DFT results

At the r2SCAN meta-GGA level, the 36 Ga atoms in amorphous InGaZnO_x (In/Ga/Zn molar ratio 1/2/1) (defect-free, quenched sample 7) (remark: not checked against measurements; a learned potential made the glass) shows an rms deviation of per-atom initial-state Ga 1s shifts from their mean of 0.22 eV, a minimum initial-state Ga 1s binding energy shift relative to the mean of -0.60 eV and a highest initial-state Ga 1s core-level shift (CLS) with respect to the atoms' mean binding energy of 0.31 eV.